Calculated properties

When monoclinic Sn4TeSe3 (Pm) is calculated with r2SCAN+rVV10, the elastic modulus c44 is 28.5 GPa, the elastic modulus c55 is 32.7 GPa, the elastic modulus c66 is 29.5 GPa, the elastic modulus c15 is -16.2 GPa, the elastic modulus c25 is 19.3 GPa and the elastic modulus c35 is 0.9 GPa. When monoclinic FeCoP6 (C2/m) is calculated with r2SCAN, the elastic modulus c11 is 305 GPa, the elastic modulus c12 is 64.7 GPa, the elastic modulus c13 is 70.9 GPa, the elastic modulus c22 is 304 GPa, the elastic modulus c23 is 68.4 GPa and the elastic modulus c33 is 295 GPa. We ran r2SCAN+U on triclinic Rb7SmFe6O2(PO4)8 (P-1) and found that its elastic modulus c24 is -3.1 GPa, its elastic modulus c25 is 8.4 GPa, its elastic modulus c26 is 2.1 GPa, its elastic modulus c34 is 3.5 GPa, its elastic modulus c35 is 6.5 GPa and its elastic modulus c36 is -4.4 GPa. When triclinic CuGe12Si16P3 (P1) is calculated with r2SCAN, the elastic modulus c11 is 176 GPa, the elastic modulus c12 is 37.1 GPa, the elastic modulus c13 is 45.1 GPa, the elastic modulus c22 is 182 GPa, the elastic modulus c23 is 37.9 GPa and the elastic modulus c33 is 174 GPa. When orthorhombic Y7Au2Se2 (Imm2) is calculated with r2SCAN, the elastic modulus c11 is 106 GPa, the elastic modulus c12 is 57.6 GPa, the elastic modulus c13 is 45.4 GPa, the elastic modulus c22 is 113 GPa, the elastic modulus c23 is 40.5 GPa and the elastic modulus c33 is 99.6 GPa. When monoclinic Y4ZnPSe2 (P2/m) is calculated with r2SCAN, the elastic modulus c46 is 22.7 GPa. We ran r2SCAN on cubic Ta3MnAl2C (Fd-3m) and found that its elastic modulus c11 is 409 GPa, its elastic modulus c12 is 97.5 GPa and its elastic modulus c44 is 155 GPa. We ran r2SCAN on rhombohedral Ca3Ni6GaB2 (R-3m) and found that its elastic modulus c11 is 188 GPa, its elastic modulus c12 is 67.0 GPa, its elastic modulus c13 is 64.0 GPa, its elastic modulus c33 is 213 GPa, its elastic modulus c44 is 40.0 GPa and its elastic modulus c14 is 2.9 GPa.